Simulation summary

r²SCAN gives the (H_i + O_i) complex in monoclinic Ga2O3 (charge -1, C1 but nearly Cs symmetry, local vibrational mode: the highest of 5, mainly a stretch of O-H) a mode kinetic energy fraction on the defect H of 0.94 and a mode kinetic energy fraction on the defect O of 0.06. r²SCAN gives Si on Ga's site next to interstitial N in wurtzite GaN (P63mc) (charge 0, Cs symmetry, local vibrational mode: the 11th highest of 11, in a phonon gap) a mode kinetic energy fraction on the defect Si of 0.20, a squared amplitude of the normalized mass-weighted eigenvector on one N atom at a distance of 1.45 Å from the defect N of 0.17, a fractional contribution of a nearby gallium atom to the kinetic energy of the mode (greater of 2 such contributions) of 0.14, a mode kinetic energy fraction on the smaller contributor of 2 nearby Ga atoms of 0.13, a mode kinetic energy fraction on N at 1.77 Å from the defect's Si of 0.06 and a mode kinetic energy fraction on the defect N of 0.04. r²SCAN predicts that a C_O center in alpha-Al2O3 (R-3c) (charge 0, C2 symmetry, local vibrational mode: the only one) (remark: may lie within the host's longitudinal optical band) has a mode kinetic energy fraction on the defect C of 0.70, a mode kinetic energy fraction on Al at 1.93 Å from the defect C atom (higher value of 2 such neighbors) of 0.07, a mode kinetic energy fraction on Al at 1.93 Å from the defect C atom (lower value of 2 such neighbors) of 0.07 and a vibration angle of the defect's C atom with respect to the c-axis of 43 deg. r²SCAN predicts that B on Si's site next to C on O's site in alpha-quartz SiO2 (P3221) (charge +1, C1 symmetry, local vibrational mode: the 2nd highest of 4) has a mode kinetic energy fraction on the defect B of 0.59, a mode kinetic energy fraction on O at 1.34 Å from the defect's B of 0.17, a mode kinetic energy fraction on O at 1.33 Å from the defect's B of 0.16, a mode kinetic energy fraction on the defect C of 0.02 and a vibration angle of the defect's B atom with respect to the c-axis of 77 deg. r²SCAN predicts that C on Si's site next to P on Si's site in 4H-SiC (P63mc) (4H polytype, charge +1, C1 symmetry, local vibrational mode: the 4th highest of 7, mostly of atoms other than the defect's C and P, in a phonon gap) has a fraction of the mode's kinetic energy on one C atom 1.67 Å from the defect C atom of 0.22, a fraction of the mode's kinetic energy on a C atom 1.84 Å from the defect's P atom of 0.13, a mode KE fraction on C at 1.68 Å from the defect C (maximum over 2 such atoms) of 0.11, a mode kinetic energy fraction on the defect C of 0.08, a fractional contribution to the mode kinetic energy from the lesser contributor of 2 carbon atoms 1.68 Å from the defect's carbon of 0.07 and a fraction of the mode's kinetic energy on one C atom 1.72 Å from the defect C atom of 0.06. r²SCAN gives interstitial H next to interstitial O in diamond cubic Si (Fd-3m) (charge -1, Cs symmetry, local vibrational mode: the 4th highest of 5, a bend or wag of H across its bond to Si) a mode kinetic energy fraction on the defect H of 0.97 and a vibration angle of the defect's H atom from a ⟨111⟩ direction of 20 deg. r²SCAN gives the (C_O + C_O) complex in bixbyite In2O3 (charge +2, C2 symmetry, local vibrational mode: the only one, mainly a stretch of C-C) a fraction of the mode's kinetic energy on one of the two C atoms of the defect of 0.50, a fraction of the mode's kinetic energy on the other of the two defect C atoms of 0.50 and a vibration angle from a ⟨110⟩ direction for the other defect C atom of 21 deg. r²SCAN gives the (C_O + Nb_Hf) complex in monoclinic HfO2 (P2_1/c) (charge -1, at a 4-fold site of O, C1 symmetry, local vibrational mode: the only one, mainly a stretch of Nb-C) a mode kinetic energy fraction on the defect C of 0.82 and a fraction of the mode's kinetic energy on a Nb atom 1.92 Å from the defect's C atom of 0.04. r²SCAN gives a H_i center in 2H-WS2 (P6_3/mmc) (2H polytype, at the measured lattice, charge 0, Cs symmetry, local vibrational mode: the 2nd highest of 4, a bend or wag of H across its bond to S) a mode kinetic energy fraction on the defect H of 0.95, a mode kinetic energy fraction on S at 1.43 Å from the defect's H of 0.04 and a vibration angle of the defect's H atom with respect to the c-axis of 43 deg. r²SCAN gives the (Si_Ga + Si_Ga) complex in InGaZnO4 (P2/m) (Ga and Zn ordered in rows, charge +2, Ci but nearly C2h symmetry, local vibrational mode: the 4th highest of 8) a fraction of the mode's kinetic energy on the other of the two defect Si atoms of 0.20, a fraction of the mode's kinetic energy on one of the two Si atoms of the defect of 0.19, a KE(O)/KE(mode) for O at 1.66 Å from defect Si (maximum over 6 such atoms) of 0.10, a mode kinetic energy fraction on O at 1.66 Å from the defect Si atom (2nd highest value among 6 such neighbors) of 0.10, a fraction of the mode's kinetic energy on an O atom 1.66 Å from the defect's Si (3rd largest fraction among 6 such atoms) of 0.09 and a fraction of the mode's kinetic energy on one O atom 1.66 Å from the defect Si (4th largest among 6 such O atoms) of 0.09. r²SCAN predicts that a H_i center in cubic Y2O3 (charge +1, C1 symmetry, local vibrational mode: the 3rd highest of 3, a bend or wag of H across its bond to O) has a mode kinetic energy fraction on the defect H of 0.94, a mode kinetic energy fraction on O at 0.99 Å from the defect's H of 0.03 and a vibration angle of the defect's H atom from a ⟨110⟩ direction of 2 deg. r²SCAN predicts that the (P_Se + H_i) complex in 2H-WSe2 (P6_3/mmc) (2H polytype, at the measured lattice, charge 0, C3v symmetry, local vibrational mode: the 4th highest of 4, 2-fold degenerate) has a mode kinetic energy fraction on the defect P of 0.81, a mode kinetic energy fraction on the defect H of 0.05, a largest single-atom fractional contribution to the mode kinetic energy among the 3 W neighbors 2.38 Å away from the P of the defect of 0.05, a 2nd highest kinetic energy distribution (KED) fraction among the 3 tungsten atoms 2.38 Å from the defect's phosphorus of 0.04 and a kinetic energy fraction of the mode localised on the 3rd largest contributor of the 3 W neighbours at 2.38 Å from the defect P of 0.04. r²SCAN predicts that a B_Si center in beta-Si3N4 (charge -1, Cs symmetry, local vibrational mode: the 2nd highest of 3, mostly of atoms other than the defect's B, in a phonon gap) has a mode kinetic energy fraction on N at 1.63 Å from the defect B atom (higher value of 2 such neighbors) of 0.18, a mode kinetic energy fraction on N at 1.63 Å from the defect B atom (lower value of 2 such neighbors) of 0.17, a mode kinetic energy fraction on N at 1.60 Å from the defect's B of 0.14, a modal KE fraction (nearby Si, maximum of 5 values) of 0.08, a mode kinetic energy fraction on N at 1.62 Å from the defect's B of 0.07 and a squared amplitude of the normalised mass-weighted eigenvector on a nearby Si atom (2nd largest value among 5 such atoms) of 0.07. r²SCAN predicts that interstitial H next to interstitial O in diamond-cubic Ge (Fd-3m) (at the measured lattice, charge +1, C2 symmetry, local vibrational mode: the 4th highest of 5) has a mode kinetic energy fraction on the defect O of 0.60, a fraction of the mode's kinetic energy on a Ge atom 1.90 Å from the defect's O atom (larger fraction of 2 such atoms) of 0.17, a lesser of the fractional contributions to the mode kinetic energy from the 2 Ge neighbours 1.90 Å away from the O of the defect of 0.17, a mode kinetic energy fraction on the defect H of 0.04 and a vibration angle of the defect's O atom from a ⟨110⟩ direction of 0 deg. r²SCAN predicts that the (H_i + N_i) complex in AlN (charge 0, C1 symmetry, local vibrational mode: the 2nd highest of 4, a bend or wag of H across its bond to N) has a mode kinetic energy fraction on the defect H of 0.91, a mode kinetic energy fraction on the defect N of 0.04, a squared amplitude of the normalized mass-weighted eigenvector on one N atom at a distance of 1.46 Å from the defect N of 0.04 and a vibration angle of the defect's H atom with respect to the c-axis of 24 deg. r²SCAN predicts that the (C_O + Si_Hf) complex in ordered Hf0.5Zr0.5O2 (Pc) (polar orthorhombic phase, Hf and Zr in alternate (001) planes, charge +4, at a 4-fold site of O, C1 symmetry, local vibrational mode: the highest of 5, an asymmetric O-C-Si stretch) has a mode kinetic energy fraction on the defect C of 0.63, a mode kinetic energy fraction on O at 1.28 Å from the defect C atom (higher value of 2 such neighbors) of 0.27, a mode kinetic energy fraction on O at 1.28 Å from the defect C atom (lower value of 2 such neighbors) of 0.07 and a mode kinetic energy fraction on the defect Si of 0.02. r²SCAN gives the (Cl_S + H_i) complex in 2H-MoS2 (P6_3/mmc) (2H polytype, at the measured lattice, charge 0, Cs symmetry, local vibrational mode: the 2nd highest of 5, a bend or wag of H across its bonds to Mo and Cl) a mode kinetic energy fraction on the defect H of 0.95, a fraction of the mode's kinetic energy on a Mo atom 1.62 Å from the defect's H atom of 0.02 and a vibration angle of the defect's H atom with respect to the c-axis of 49 deg. r²SCAN gives the (Si_Zr + O_i) complex in monoclinic ZrO2 (P2_1/c) (charge 0, at a 3-fold site of O, C1 symmetry, local vibrational mode: the 2nd highest of 2, mainly a stretch of O-Si) (remark: the structure may be metastable in r2SCAN) a mode kinetic energy fraction on O at 1.66 Å from the defect's Si of 0.69, a mode kinetic energy fraction on the defect Si of 0.15, a squared amplitude of the normalized mass-weighted eigenvector on one O atom at a distance of 1.45 Å from the defect O of 0.04, a mode kinetic energy fraction on the defect O of 0.03 and a mode kinetic energy fraction on O at 1.79 Å from the defect's Si of 0.03.